Bi2TiO5 in Cmc21, wavelength: 589 | HSE06 with independent particles | absorption coefficient at 589 nm on HSE06's bands: 0 per μm | electronic permittivity by independent particles on HSE06's bands: 4.63 | Abbe number on HSE06's bands: 24.6
CsTaSBr$_4$ in C2, wavelength: 589 | HSE06 with independent particles | absorption coefficient at 589 nm on HSE06's bands: 0 per μm | electronic permittivity by independent particles on HSE06's bands: 3.88 | Abbe number on HSE06's bands: 14.3
Sr$_2$GeSe$_4$ in Ama2, wavelength: 589 | HSE06 with independent particles | absorption coefficient at 589 nm on HSE06's bands: 0 per μm | electronic permittivity by independent particles on HSE06's bands: 5.38